DFT results

Task: estimate the r2SCAN+rVV10 result for a (131)-oriented surface of orthorhombic gadolinium zinc silicide (GdZnSi$_3$) (space group Cmmm).
Answer: work function 3.95 eV

Q: What does r2SCAN give for the (201) pyrite-type OsSe$_2$ surface?
A: The work function is 4.98 eV.

Q: What does r2SCAN give for a (001)-oriented surface of monoclinic barium copper arsenide (BaCu$_3$As$_2$) (space group C2/m)?
A: The work function is 1.95 eV.

Task: estimate the r2SCAN+rVV10 result for the (11-22) surface of Ti2Nb3Mo4 (space group P-3m1).
Answer: work function 3.80 eV

Task: estimate the r2SCAN result for the (041) orthorhombic intermetallic La$_2$Cu$_2$Sn surface (space group Cmmm).
Answer: work function 2.82 eV

Q: What does r2SCAN+rVV10 give for the (102) α-MoGe$_2$ surface?
A: The work function is 4.52 eV.

Task: estimate the r2SCAN+rVV10 result for the (112) tetragonal intermetallic MgPd$_2$Pt$_5$ surface (space group I4/mmm).
Answer: work function 4.91 eV

Task: estimate the PBEsol result for a (112)-oriented surface of tetragonal yttrium copper silicide (YCu$_2$Si$_2$) (space group I4/mmm).
Answer: work function 4.43 eV

Task: estimate the r2SCAN result for a (010)-oriented surface of orthorhombic scandium germanide (ScGe$_2$) (space group Cmmm).
Answer: work function 4.65 eV

Q: What does r2SCAN give for the (01$\bar{1}$2) heazlewoodite-type Ni$_3$Se$_2$ surface (spin polarisation off)?
A: The work function is 4.88 eV.

Q: What does r2SCAN give for the (110) cubic intermetallic Co$_2$RuAl surface (space group Fm$\bar{3}$m)?
A: The work function is 4.82 eV.

Task: estimate the r2SCAN result for the (111) surface of Mn7Pd9 (space group I4/mmm).
Answer: work function 4.56 eV

Q: What does r2SCAN give for the (10$\bar{1}$4) rhombohedral Sc$_2$SbTe surface (space group R$\bar{3}$m)?
A: The work function is 3.51 eV.

Task: estimate the r2SCAN+rVV10 result for the (11-26) surface of HoRh3Ge7 (space group R-3c).
Answer: work function 4.60 eV

Task: estimate the r2SCAN result for the (110) orthorhombic intermetallic SrMg$_5$Al$_2$ surface (space group Immm).
Answer: work function 3.01 eV

Q: What does r2SCAN give for the (101) surface of Fe8Ga (space group I4/mmm)?
A: The work function is 4.04 eV.

Q: What does r2SCAN give for a (010)-oriented surface of orthorhombic magnesium technetium nitride (Mg$_3$TcN$_4$) (space group Pmn2$_1$)?
A: The work function is 2.43 eV.

Task: estimate the r2SCAN result for the (1$\bar{1}$1) triclinic intermetallic Ti$_4$Ir$_3$ surface (space group P$\bar{1}$).
Answer: work function 3.73 eV

Q: What does r2SCAN give for a (10$\bar{1}$0)-oriented surface of hexagonal scandium phosphide (Sc$_7$P$_3$) (space group P6$_3$mc)?
A: The work function is 3.04 eV.

Task: estimate the r2SCAN result for the (310) surface of YCrO4 (space group I41/amd).
Answer: work function 5.20 eV

Q: What does r2SCAN give for the (20$\bar{1}$) monoclinic intermetallic NbMo$_4$ surface (space group C2/m)?
A: The work function is 4.10 eV.

Task: estimate the r2SCAN+rVV10 result for a (21$\bar{3}$2)-oriented surface of trigonal indium tin telluride (InSn$_2$Te$_3$) (space group P$\bar{3}$m1).
Answer: work function 4.38 eV

Q: What does r2SCAN give for a (010)-oriented surface of orthorhombic thorium aluminum silicide (ThAl$_4$Si$_2$) (space group Cmmm)?
A: The work function is 4.47 eV.

Task: estimate the r2SCAN result for the (10$\bar{1}$0) rhombohedral intermetallic Gd$_3$Pd$_4$ surface (space group R$\bar{3}$).
Answer: work function 3.10 eV

Q: What does r2SCAN+rVV10 give for a (023)-oriented surface of orthorhombic silver telluride (AgTe$_5$) (space group Cmcm)?
A: The work function is 5.10 eV.

Q: What does r2SCAN give for the (10-10) surface of W2N (space group P63/mmc)?
A: The work function is 4.88 eV.

Q: What does r2SCAN+rVV10 give for the (010) orthorhombic intermetallic CaIrSn$_2$ surface (space group Cmcm)?
A: The work function is 3.11 eV.

Task: estimate the r2SCAN result for a (01$\bar{1}$)-oriented surface of triclinic copper nickel oxide (CuNi$_3$O$_6$) (space group P$\bar{1}$).
Answer: work function 6.50 eV

Task: estimate the r2SCAN result for the (110) cubic intermetallic TaTc surface (space group Pm$\bar{3}$m).
Answer: work function 4.68 eV

Q: What does r2SCAN give for the (112) tetragonal intermetallic Ca$_2$Zn$_7$Ga surface (space group P$\bar{4}$m2)?
A: The work function is 3.81 eV.

Q: What does r2SCAN+rVV10 give for the (130) surface of Li4Pt3Zn2 (space group Cccm)?
A: The work function is 3.14 eV.

Task: estimate the r2SCAN result for a (12$\bar{3}$2)-oriented surface of rhombohedral strontium cadmium iridium oxide (Sr$_3$CdIrO$_6$) (space group R$\bar{3}$c).
Answer: work function 3.11 eV